Computed values

Crystal	Case	Functional	Remark	Result
non-crystalline Ga-Zn oxide of metal composition Ga:Zn = 1:2	Zn atom (bonded to 5 O; to 4 O without the defect; 2.45 Å from the defect) at interstitial H (charge -1; as a hydroxyl; nearest metals Zn at 2.3 Å, Zn at 2.4 Å, Ga at 2.6 Å, Ga at 2.6 Å and Ga at 2.9 Å)	DFT (r2SCAN)	such values missed their lab check; a learned potential made the glass; metals trap two of the electrons, and in HSE06 such forms are almost never as stable as charge +1	⁶⁷Zn C_Q 14.5 MHz; η (EFG) 0.18
adsorbed NH3 on 4H-SiC(0001):OH with every surface Si site bearing one OH	non-dissociative adsorption, θ = 1.02 nm⁻²	CCSD(T)-corrected RPA+rSE//r2SCAN+rVV10	not checked against measurements; an idealized termination	adsorption energy, negative when adsorption is favourable -0.39 eV
amorphous phase of InGaZnO4 (3 K/ps quench)	O atom (neighbours Ga at 1.89 Å (which has 4 O), Ga at 1.94 Å (4 O), Zn at 2.05 Å (4 O), Zn at 2.12 Å (4 O); 1.91 Å from the defect) at an O vacancy (charge +1; the missing O was bonded to 1 In, 1 Ga and 1 Zn; nearest metals Ga at 1.6 Å, Zn at 1.8 Å, In at 2.0 Å, Zn at 3.4 Å and In at 3.4 Å)	LAK on r2SCAN geometries	not checked against measurements; a learned potential made the glass; this form is never the stable one in HSE06	¹⁷O isotropic hfcc -116 MHz; ¹⁷O hyperfine coupling Axx (smallest-magnitude principal value) -104 MHz; ¹⁷O hyperfine coupling Ayy (intermediate-magnitude principal value) -104 MHz; ¹⁷O hyperfine tensor eigenvalue of greatest magnitude -139 MHz
isolated neutral Ar–Ni diatomic system	lowest-lying state found, measured from the free-atom dissociation limit	scalar-relativistic r2SCAN	not checked against measurements	interaction energy ΔE_int at 1.8 Å 1.536 eV; interaction energy ΔE_int at 2 Å 0.698 eV; interaction energy ΔE_int at 2.2 Å 0.280 eV; interaction energy ΔE_int at 2.4 Å 0.123 eV; interaction energy ΔE_int at 2.6 Å 0.058 eV; interaction energy ΔE_int at 2.8 Å 0.026 eV
H interstitial near the amorphous Al2O3/amorphous In3GaZn2O8 interface	3.2 Å from interface 1 in a-Al2O3, bonded to 1 O for q = +1 and to 2 Al + 1 Zn for q = -1	HISS	one site in one model; a metastable level in HSE06; its depth differs with its charge; the same calculation in HSE06 missed its lab check	(0/-1) charge transition level above the a-In3GaZn2O8 VBM 2.84 eV
regular Zn-O bond near the a-SiO2/a-InGaZnO4 interface	0.6 Å into the amorphous SiO2 from interface 1, total charge 0, reaction: Zn-O + HCl → Zn-Cl + H-O	r2SCAN+rVV10	one path at one site in one model; not checked against measurements	EIS relative to neutral site + HCl(g) -0.35 eV; apparent reaction barrier measured from the isolated neutral site and gaseous HCl 2.16 eV; energy change from the isolated neutral site and gaseous HCl to the final state 1.78 eV
the gas-phase dissociative ionization e⁻ + SiH3OO → SiH3O + O⁺ + 2 e⁻	parent molecule: silylperoxyl radical	B2GP-PLYP-D3(BJ)//ωB97X-D3(BJ)	not checked against measurements	thermodynamic threshold (T = 0 K) 16.17 eV
Si dangling bond back-bonded to three O atoms near the interface of SiO2 on the polar (0001) and (000-1) faces of 4H-SiC	4.6 Å into the amorphous SiO2 from interface 1, the Si face, (0001), of 4H-SiC against SiO2, total charge 0, reaction: Si-H + H2O → Si-OH + H2	hybrid DFT (HSE06)	one path at one site in one model; not checked against measurements	activation barrier in the forward direction 1.86 eV; reverse reaction barrier 2.55 eV; reaction energy -0.69 eV